orthorhombic HgBe₃S₂Se₂ [#25], -0.8% (001) biaxial strain by r2SCAN meta-GGA -> maximum first-shell Se–neighbour separation r_max 2.241 Å, ε_zz (z normal to the (001) plane) 0.706 %
marcasite-type iron diselenide, +3% (010) biaxial strain by r2SCAN meta-GGA -> maximum first-shell Se–neighbour separation r_max 2.580 Å, ε_zz (z normal to the (010) plane) -0.729 %